Computed values

At the rev-vdW-DF2//r²SCAN+rVV10 level, WF6 adsorbed on a full inhibitor layer of bis(dimethylamino)dimethylsilane (bound by SiMe2(NMe2)2 + H* → SiC4H12N* + C2H7N; 2.1 per nm²), less one molecule per cell, on a-SiO2 slab with 4.1 surface OH per nm² (1.45 nm² cell) (remark: not checked against measurements; one patch of a glass that a learned potential made; the reference layer relaxed to a lower form; the slab has a lower form) shows a non-dissociative adsorption energy (negative if bound) of -0.32 eV.
According to optB88-vdW//r²SCAN+rVV10, bis(acetylacetonato)dicarbonylruthenium adsorbed on clean Ru(0001) (1.57 nm² cell) (remark: not checked against measurements; the adsorbed molecule has a nearly broken bond) has a non-dissociative adsorption energy (negative if bound) of -3.38 eV.
According to r²SCAN+rVV10, Hf(NO3)4 adsorbed on TiN(111) + 1 ML O (next-layer N sites) + 1/3 ML H (on O) (0.93 nm² cell) (remark: not checked against measurements; includes a rearrangement of the surface) has a non-dissociative adsorption energy (negative if bound) of -1.91 eV.
According to ωB97M-V//r²SCAN+rVV10, Mo(CO)6 adsorbed on a full inhibitor layer of hexafluoroacetylacetone (enol) (bound by Hhfac + NH2* → C5HO2F6* + NH3; 1.7 per nm²), less one molecule per cell, on a-Si3N4 with an areal density of 4.3 per nm² for NH2 and 4.3 per nm² for NH (1.16 nm² cell) (remark: not checked against measurements; one patch of a glass that a learned potential made; the slab has a lower form) has a non-dissociative adsorption energy (negative if bound) of -0.79 eV.
According to optB88-vdW//r²SCAN+rVV10, (dimethylamino)trimethylsilane adsorbed on clean W(110) (1.13 nm² cell) (remark: not checked against measurements) has a non-dissociative adsorption energy (negative if bound) of -1.14 eV.
At the ωB97M-V//r²SCAN+rVV10 level, tetrakis(dimethylamido)hafnium adsorbed on a full inhibitor layer of hexanethiol (bound by HexSH + OH* → C6H13S* + H2O; 4.2 per nm²) on amorphous HfO2 with 6.7 OH per nm² (1.19 nm² cell) (remark: not checked against measurements; one patch of a glass that a learned potential made) shows a non-dissociative adsorption energy (negative if bound) of -0.87 eV.
According to rev-vdW-DF2//r²SCAN+rVV10, W(CO)6 adsorbed on a full inhibitor layer of (dimethylamino)trimethylsilane (bound by SiMe3(NMe2) + H* → SiC3H9* + C2H7N; 2.7 per nm²) on amorphous Al2O3 with 7.2 OH per nm² (1.11 nm² cell) (remark: not checked against measurements; one patch of a glass that a learned potential made; the slab has a lower form) has a non-dissociative adsorption energy (negative if bound) of -0.54 eV.
At the r²SCAN+rVV10 level, acetylacetone (enol) adsorbed on clean Mo(110) (1.12 nm² cell) shows a non-dissociative adsorption energy (negative if bound) of -2.92 eV.